Simulation summary

compound  case  functional  remark  result
reaction Ru(CO)4(g) + 2 [Al(CH3)2Cl]2(g) → RuAl2(s) + 2 Al(CH3)Cl2(g) + 4 CO(g) + 6 CH3(g)  -  RPBE//rev-vdW-DF2  this method missed its lab check, putting depositions too far uphill  electronic energy of reaction 12.22 eV; free energy of reaction, ΔG_r, at 200 °C and a partial pressure of 1 bar for each gas 5.28 eV; free energy of reaction, ΔG_r, at 300 °C and a partial pressure of 1 bar for each gas 4.02 eV; free energy of reaction, ΔG_r, at 400 °C and a partial pressure of 1 bar for each gas 2.77 eV
gaseous NbO2(OH)  name: hydroxodioxoniobium  binary-encounter-Bethe (BEB) theory on Hartree-Fock orbitals with an ωB97M-V threshold  not checked against measurements; Hartree-Fock's electronic state may differ from DFT's  total cross section for ionization by electron impact at 100 eV 8.50 Å²; total cross section for ionization by electron impact at 200 eV 7.33 Å²; total cross section for ionization by electron impact at 500 eV 4.61 Å²; total cross section for ionization by electron impact at 1000 eV 2.87 Å²
amorphous-phase InGaZnO4  Zn atom (bonded to 4 O; 2.51 Å from the defect) at interstitial H (charge -1; as a hydroxyl; nearest metals Zn at 2.4 Å, Zn at 2.5 Å, In at 2.6 Å, Zn at 3.0 Å and Ga at 3.4 Å)  DFT-r2SCAN  not checked against measurements; a learned potential made the glass; metals trap two of the electrons, and in HSE06 such forms are almost never as stable as charge +1; without the cell's charged background, about 0.2 eV higher per unit of positive charge; with the core hole its sign may differ  Zn 1s binding energy shift without final-state effects, relative to the Zn average in the defect-free film 0.84 eV; Zn 1s binding energy shift without final-state effects, relative to the same atom in the absence of the defect 0.29 eV
F_N in the TiN(001)/a-HfO2/TiN(001) stack with 5.2 excess O per nm²  in the interfacial atomic layer of the electrode at interface 1, 1 Hf and 5 Ti nearest neighbours, areal density 8.6×10¹³ cm⁻²  DFT-PBEsol  one site in one model; includes another atom's leaving its site; includes a wider rearrangement of the stack; not checked against measurements  defect formation energy for electrons exchanged with the electrode Fermi level, with respect to F2 and N2 molecules -2.85 eV